DFT results

| crystal | space group | system | theory | remark | result |
|---|---|---|---|---|---|
| uncovered, distorted (100) face of TaN in its cubic phase | - | N atom (bonded to 2 C, and to Ta of the surface) of intact adsorbed pyridine, surface concentration Γ = 0.65 nm⁻² | r2SCAN ΔSCF on r2SCAN+rVV10 geometries | not checked against measurements; the thin slab distorts; the surface is metastable, as it has a lower form; the slab is probably too thin, so it may be 0.4 eV off | core-level N 1s binding-energy shift (relative to N bonded to 2 C in gaseous pyridine, after adding the adsorbate-free surface's work function) -2.96 eV; initial-state part of the N 1s shift (relative to N bonded to 2 C in gaseous pyridine, after adding the adsorbate-free surface's work function) -0.11 eV; final-state (screening) part of the N 1s shift (relative to N bonded to 2 C in gaseous pyridine, after adding the adsorbate-free surface's work function) -2.85 eV |
| pristine MgO(100) | - | N atom (in C2H6N; bonded to 2 C, and to Mg of the surface) of the adsorbed product of the step SiMe3(NMe2) → SiMe3* + NMe2*, surface concentration Γ = 0.71 nm⁻² | PBEsol ΔSCF on r2SCAN+rVV10 geometries | not checked against measurements; the product may have lower forms | N 1s core-level shift relative to N bonded to 2 C and one Si in gas-phase SiMe3(NMe2) -3.20 eV |
| α-cristobalite SiO2(101) with 4.9 single silanols per nm² | - | N atom (in C4H13N2Si; bonded to 2 C and Si; accepting an H bond from O) of the adsorbed product of the step O-H* + SiH(NMe2)3 → O-SiH(NMe2)2* + HNMe2, coverage 0.61 per nm² | PBEsol ΔSCF on r2SCAN+rVV10 geometries | not checked against measurements; the product may have lower forms | E_B(N 1s) − E_B(N 1s, N bonded to 2 C and Si in gas-phase SiH(NMe2)3) 0.71 eV |
| GaN | - | pair made of a Ga vacancy and the F interstitial (V(Ga)–F(i)), charge -2, atom: N with 3 Ga at 1.84 Å, 2.6 Å from the defect | PBEsol ΔSCF on r2SCAN geometries | such values missed their lab check | N 1s binding energy shift with respect to the pristine bulk -2.21 eV |
| baddeleyite-type HfO2 | - | pair made of the N interstitial and the N interstitial (N(i)–N(i)), charge -2, on the O site with 3 Hf at 2.04 to 2.14 Å, atom: N with 1 N at 1.24 Å and 4 Hf at 2.30 to 2.43 Å, part of the defect | PBEsol ΔSCF on r2SCAN geometries | such values missed their lab check | N 1s BE shift referenced to the nitrogen-on-oxygen defect with charge -1 2.56 eV |
| SiO2/Al0.25Ga0.75N stack with interfaces on the polar Al0.25Ga0.75N faces | - | N atom (bonded to 4 Al at 1.90 to 1.92 Å; 3.3 Å into the Al0.25Ga0.75N from the interface at the N face (000-1) of Al0.25Ga0.75N) in a stack | PBEsol ΔSCF on HSE06 geometries | atoms' shifts narrowly missed their lab check; one small model of the interface | N 1s CLS vs. mean BE inside Al0.25Ga0.75N -0.03 eV; initial-state contribution to the N 1s core-level shift relative to the mean line inside the Al0.25Ga0.75N -0.46 eV; ΔBE(N 1s) from final-state screening (vs. Al0.25Ga0.75N interior average) 0.43 eV |
| pristine Rh(111) | - | N atom (in NH2; bonded to 2 H, and to 2 Rh of the surface; one of 2 alike) of the adsorbed product of the step N2H4 → NH2* + NH2* (N2H4 dissociates at its N-N bond), surface concentration Γ = 1.01 nm⁻² | PBEsol ΔSCF on r2SCAN+rVV10 geometries | not checked against measurements; the product may have lower forms | N 1s CLS (reference: N bonded to 2 H and N in N2H4 gas, adsorbate-free surface WF added) -2.52 eV |
| β-Si3N4 | P63/m, #176 | pair made of C substituting for Si and O substituting for N (CSi–ON), charge +1, on the N site with 3 Si at 1.73 Å, atom: N with 1 C at 1.40 Å and 2 Si at 1.81 to 1.84 Å, 1.4 Å from the defect | HSE06 ΔSCF on r2SCAN geometries | such values missed their lab check | N 1s XPS chemical shift vs. the equivalent site in the defect-free crystal 1.82 eV; N 1s binding energy minus its site-averaged value in the defect-free lattice 1.92 eV |
| pristine Mo(110) | - | N atom (bonded to 2 C, and to 2 Mo of the surface) of intact adsorbed imidazole, surface concentration Γ = 0.89 nm⁻² | PBEsol ΔSCF on r2SCAN+rVV10 geometries | not checked against measurements | core-level N 1s binding-energy shift (relative to N bonded to 2 C in gaseous imidazole, after adding the adsorbate-free surface's work function) -1.03 eV |
| Si(111), with one H on each top Si atom | - | N atom (in C9H24HfN3; bonded to 2 C and Hf; one of 3 alike) of the adsorbed product of the step Si-H* + Hf(NEtMe)4 → Si-Hf(NEtMe)3* + HNEtMe, coverage 0.87 per nm² | HSE06 ΔSCF on r2SCAN+rVV10 geometries | not checked against measurements; the product may have lower forms | ΔBE(N 1s) relative to N bonded to 2 C and 1 Hf in Hf(NEtMe)4(g) 0.16 eV |
| pristine W(110) | - | N atom (in C8H23HfN4; bonded to 2 C and Hf, and to W of the surface; one of 3 alike) of reacted Hf(NMe2)4 (split into C8H23HfN4 (on W) and H (on W)), surface concentration Γ = 0.88 nm⁻² | RPBE ΔSCF on r2SCAN+rVV10 geometries | not checked against measurements; other products may be lower | N 1s core-level shift relative to N bonded to 2 C and Hf in gas-phase Hf(NMe2)4 (adsorbate-free surface's work function added) 0.63 eV |
| HfSiO4 | I41/amd | N on O's site next to a vacancy of O, charge -1, atom: N with 1 Si at 1.67 Å and 2 Hf at 2.03 to 2.11 Å, part of the defect | HSE06 ΔSCF on r2SCAN geometries | such values missed their lab check | N 1s BE shift referenced to the nitrogen-on-oxygen defect with charge -1 0.24 eV |
| pristine surface of amorphous InGaZnO4 | - | N atom (bonded to 2 C and Hf, and to Zn of the surface) of intact adsorbed HfCp(NMe2)3, surface concentration Γ = 0.86 nm⁻² | r2SCAN ΔSCF on r2SCAN+rVV10 geometries | not checked against measurements; one small patch, and a learned potential made the glass | N 1s core-level shift (CLS) from the N site with 2 C and one Hf as bonded neighbors in gas-phase Hf(C5H5)(NMe2)3 1.30 eV; initial-state N 1s CLS (ref.: N bonded to 2 C and Hf in gas-phase HfCp(NMe2)3) 2.41 eV; N 1s XPS shift, final-state part (ref. N bonded to 2 C and 1 Hf in HfCp(NMe2)3 gas) -1.11 eV |
| Si3N4/Al0.25Ga0.75N stack with interfaces on the polar Al0.25Ga0.75N faces | - | N atom (bonded to 3 Si at 1.68 to 1.82 Å; 2.8 Å from the defect's centre; 5.1 Å into the amorphous Si3N4 from the interface at the metal face (0001) of Al0.25Ga0.75N) at an N dangling bond (backed by two Si) (charge -1; 3.2 Å into the amorphous Si3N4 from the interface at the metal face (0001) of Al0.25Ga0.75N) in a stack | HSE06 ΔSCF | atoms' shifts narrowly missed their lab check; one small model of the interface; the defect has rebonded away from its first site | defect-induced shift in the N 1s binding energy of the same atom -0.31 eV |
| TiN(001)/a-HfO2/TiN(001) stack with 5.2 extra O atoms per nm² | - | N atom (bonded to 5 Ti at 2.06 to 2.10 Å; 3.0 Å from the defect's centre; 4.3 Å into the electrode from the electrode's outer plane) at an N vacancy (4.3 Å into the electrode from the electrode's outer plane) in a stack | PBEsol ΔSCF on r2SCAN geometries | atoms' shifts narrowly missed their lab check; one small model of the interface; the stack has a lower, rebuilt form; includes a wider rearrangement of the stack | defect-induced shift in the N 1s binding energy of the same atom -0.65 eV; initial-state term of ΔE_B(N 1s) relative to the same atom in the defect-free model -0.54 eV; N 1s ΔBE, final-state part (with defect minus without, same atom) -0.11 eV |
| H_fcc/Ru(0001) at θ_H = 1 | - | N atom (in C8H25MoN4; bonded to H, 2 C and Mo) of reacted Mo(NMe2)4 (turned into C8H25MoN4 (with H from the slab, on Ru)), surface concentration Γ = 0.99 nm⁻² | r2SCAN ΔSCF on r2SCAN+rVV10 geometries | not checked against measurements; other products may be lower | core-level N 1s binding-energy shift (relative to N bonded to 2 C and Mo in gaseous Mo(NMe2)4, after adding the adsorbate-free surface's work function) 1.52 eV; initial-state part of the N 1s shift (relative to N bonded to 2 C and Mo in gaseous Mo(NMe2)4, after adding the adsorbate-free surface's work function) 2.69 eV; final-state (screening) part of the N 1s shift (relative to N bonded to 2 C and Mo in gaseous Mo(NMe2)4, after adding the adsorbate-free surface's work function) -1.17 eV |